Calculated properties

Task: estimate the r2SCAN+rVV10 result for Na<sub>2</sub>Mn<sub>2</sub>OS<sub>2</sub> (I4/mmm).
Answer: ρ<sub>calc</sub> 3.34 g/cm^3, E<sub>hull</sub> (compound itself excluded from the hull) 14 meV/atom and cohesive energy E<sub>c</sub> 4.04 eV atom⁻¹

Q: What does DFT-PBE give for YIrGa (Pnma)?
A: The ρ<sub>calc</sub> is 10.07 g/cm^3, the E<sub>hull</sub> (compound itself excluded from the hull) is -58 meV/atom, the cohesive energy E<sub>c</sub> is 5.58 eV atom⁻¹ and the electronic density of states at the Fermi level N(E<sub>F</sub>) is 0.59 per eV per atom.

Q: What does r2SCAN+rVV10 give for ordered Cs<sub>0.5</sub>Li<sub>0.5</sub>Cl (P-4m2)?
A: The ρ<sub>calc</sub> is 3.24 g/cm^3, the E<sub>hull</sub> (compound itself excluded from the hull) is 25 meV/atom and the cohesive energy E<sub>c</sub> is 3.47 eV atom⁻¹.

Task: estimate the DFT-r2SCAN result for BaSr<sub>2</sub>F<sub>6</sub> (P-3m1).
Answer: ρ<sub>calc</sub> 4.53 g/cm^3, E<sub>hull</sub> (compound itself excluded from the hull) 15 meV/atom and cohesive energy E<sub>c</sub> 5.42 eV atom⁻¹

Q: What does DFT-r2SCAN give for Mn<sub>2</sub>Co<sub>4</sub>InSb (P4/mmm)?
A: The ρ<sub>calc</sub> is 9.17 g/cm^3, the cohesive energy E<sub>c</sub> is 3.88 eV atom⁻¹ and the electronic density of states at the Fermi level N(E<sub>F</sub>) is 0.434 per eV per atom.

Q: What does r2SCAN+rVV10 give for RbVO<sub>3</sub> (P4mm)?
A: The ρ<sub>calc</sub> is 4.28 g/cm^3 and the cohesive energy E<sub>c</sub> is 5.33 eV atom⁻¹.

Task: estimate the DFT-r2SCAN result for Sr5Fe6O18 (P-6m2).
Answer: ρ<sub>calc</sub> 5.15 g/cm^3, E<sub>hull</sub> (compound itself excluded from the hull) 48 meV/atom and cohesive energy E<sub>c</sub> 5.12 eV atom⁻¹

Q: What does DFT-r2SCAN give for GdTaIr<sub>2</sub>Sb<sub>2</sub> (I-42d)?
A: The ρ<sub>calc</sub> is 12.37 g/cm^3 and the cohesive energy E<sub>c</sub> is 6.06 eV atom⁻¹.

Q: What does DFT-r2SCAN give for GdCu<sub>2</sub>I<sub>5</sub> (C2/c)?
A: The ρ<sub>calc</sub> is 5.44 g/cm^3, the E<sub>hull</sub> (compound itself excluded from the hull) is 21 meV/atom and the cohesive energy E<sub>c</sub> is 3.15 eV atom⁻¹.

Task: estimate the DFT-r2SCAN result for RbPbVO<sub>4</sub> (P2<sub>1</sub>/m).
Answer: ρ<sub>calc</sub> 4.65 g/cm^3, E<sub>hull</sub> (compound itself excluded from the hull) 18 meV/atom and cohesive energy E<sub>c</sub> 4.98 eV atom⁻¹

Task: estimate the r2SCAN+U result for Li<sub>2</sub>Fe<sub>2</sub>NbO<sub>6</sub> (P1).
Answer: ρ<sub>calc</sub> 4.73 g/cm^3

Task: estimate the DFT-r2SCAN result for Ti<sub>5</sub>Be<sub>2</sub>B<sub>4</sub> (Immm).
Answer: ρ<sub>calc</sub> 3.92 g/cm^3, E<sub>hull</sub> (compound itself excluded from the hull) 289 meV/atom, cohesive energy E<sub>c</sub> 5.50 eV atom⁻¹ and electronic density of states at the Fermi level N(E<sub>F</sub>) 0.29 per eV per atom

Q: What does DFT-r2SCAN give for Ti<sub>3</sub>Ta<sub>5</sub>V<sub>16</sub> (P-43m)?
A: The ρ<sub>calc</sub> is 8.68 g/cm^3, the cohesive energy E<sub>c</sub> is 5.39 eV atom⁻¹ and the electronic density of states at the Fermi level N(E<sub>F</sub>) is 1.78 per eV per atom.

Task: estimate the DFT-r2SCAN result for AgBiO<sub>2</sub> (R-3m).
Answer: ρ<sub>calc</sub> 7.88 g/cm^3, E<sub>hull</sub> (compound itself excluded from the hull) 102 meV/atom and cohesive energy E<sub>c</sub> 3.47 eV atom⁻¹

Q: What does r2SCAN+U give for Li<sub>3</sub>FeNbO<sub>5</sub> (Cm)?
A: The ρ<sub>calc</sub> is 4.34 g/cm^3 and the E<sub>hull</sub> (compound itself excluded from the hull) is 28 meV/atom.

Task: estimate the DFT-r2SCAN result for Ba<sub>4</sub>MnO<sub>4</sub>N (P4/nmm).
Answer: ρ<sub>calc</sub> 6.05 g/cm^3, E<sub>hull</sub> (compound itself excluded from the hull) 0 meV/atom and cohesive energy E<sub>c</sub> 5.08 eV atom⁻¹

Task: estimate the DFT-r2SCAN result for NiCu<sub>2</sub>ZnSb<sub>2</sub> (Pmm2).
Answer: ρ<sub>calc</sub> 8.34 g/cm^3, cohesive energy E<sub>c</sub> 3.23 eV atom⁻¹ and electronic density of states at the Fermi level N(E<sub>F</sub>) 0.301 per eV per atom

Task: estimate the r2SCAN+U result for FePO<sub>4</sub> (Cc).
Answer: ρ<sub>calc</sub> 2.48 g/cm^3 and E<sub>hull</sub> (compound itself excluded from the hull) 30 meV/atom
Measurements on FePO4 (phase not stated) find a density of 3.04 g/cm³.

Task: estimate the r2SCAN+U result for NiCr2O7 (C2).
Answer: ρ<sub>calc</sub> 3.45 g/cm^3 and E<sub>hull</sub> (compound itself excluded from the hull) 25 meV/atom

Q: What does DFT-r2SCAN give for Li3AsSe3 (R3c)?
A: The ρ<sub>calc</sub> is 3.61 g/cm^3, the E<sub>hull</sub> (compound itself excluded from the hull) is 18 meV/atom and the cohesive energy E<sub>c</sub> is 3.13 eV atom⁻¹.

Q: What does DFT-r2SCAN give for Mn2Ru(CN)6 (P-31m)?
A: The ρ<sub>calc</sub> is 2.88 g/cm^3, the E<sub>hull</sub> (compound itself excluded from the hull) is 149 meV/atom and the cohesive energy E<sub>c</sub> is 5.83 eV atom⁻¹.

Q: What does DFT-r2SCAN give for ordered Hg<sub>0.5</sub>Cd<sub>0.5</sub>P<sub>2</sub>N<sub>4</sub> (C2)?
A: The ρ<sub>calc</sub> is 5.74 g/cm^3, the E<sub>hull</sub> (compound itself excluded from the hull) is 29 meV/atom and the cohesive energy E<sub>c</sub> is 4.13 eV atom⁻¹.

Q: What does DFT-r2SCAN give for Nd<sub>3</sub>Pd<sub>3</sub>Bi<sub>4</sub> (R3)?
A: The ρ<sub>calc</sub> is 9.62 g/cm^3, the E<sub>hull</sub> (compound itself excluded from the hull) is 48 meV/atom and the electronic density of states at the Fermi level N(E<sub>F</sub>) is 0.04 per eV per atom.

Q: What does DFT-r2SCAN give for HfPtGa<sub>5</sub> (P4/mmm)?
A: The ρ<sub>calc</sub> is 9.96 g/cm^3, the E<sub>hull</sub> (compound itself excluded from the hull) is 80 meV/atom, the cohesive energy E<sub>c</sub> is 4.17 eV atom⁻¹ and the electronic density of states at the Fermi level N(E<sub>F</sub>) is 0.36 per eV per atom.